{"compound": "MgBeC4", "space_group": "P42/nnm", "method": "r2SCAN", "cell volume per atom [A^3/atom]": 13.6}
{"compound": "Al(OH)F2", "space_group": "I41/amd", "method": "PBE", "cell volume per atom [A^3/atom]": 12.2}
{"compound": "tetragonal Ruddlesden-Popper Sr3Hf2O7", "space_group": "I4/mmm, No. 139", "method": "PBE0", "cell volume per atom [A^3/atom]": 14.7}
{"compound": "monoclinic CuF2", "method": "r2SCAN+D4", "ρ_calc [g/cm3]": 4.94, "formation energy ΔEcp relative to the most competing phases [meV atom⁻¹]": -210, "expt.": "density 4.85 g/cm³"}
{"compound": "beta-Y2Si2O7", "system": "start: r²SCAN", "method": "G0W0@r2SCAN", "smallest direct energy gap from single-shot GW with r²SCAN orbitals and eigenvalues [eV]": 7.64, "energy difference between the lowest direct and fundamental quasiparticle gaps (G₀W₀, r²SCAN starting point) [eV]": 0.00}
{"compound": "elpasolite Rb2KScF6", "space_group": "Fm-3m", "method": "r2SCAN+rVV10", "total magnetic moment per atom [μB per atom]": 0.00}
{"compound": "tetragonal Dy2PdPt3In2", "space_group": "P-4m2, No. 115", "method": "PBE", "bulk modulus B [GPa]": 120}
{"compound": "LiMnTe2", "space_group": "P3m1", "method": "PBE", "total magnetic moment per atom [μB per atom]": 1.00}
{"compound": "hexagonal RbAcS2", "space_group": "P6_3/mmc, No. 194", "method": "HSE06, of the electrons alone, at long wavelengths", "refraction index": 1.987, "birefringence magnitude": 0.172}
{"compound": "NaEu2ReH6", "space_group": "Fm-3m", "method": "r2SCAN", "ρ_calc [g/cm3]": 7.38, "formation energy ΔEcp relative to the most competing phases [meV atom⁻¹]": 36, "E_coh per atom [eV atom⁻¹]": 3.17}
{"compound": "tetragonal SnSe2", "space_group": "I-42d, No. 122", "method": "HSE06", "formation energy from the elements [eV atom⁻¹]": -0.37, "expt.": "SnSe2 (P-3m1): formation enthalpy -124.7 kJ/mol, or -0.4308 eV/atom (298 K)"}
{"compound": "beta-TeI", "space_group": "C2/m", "method": "r2SCAN+D4", "total magnetic moment per atom [μB per atom]": 0.00}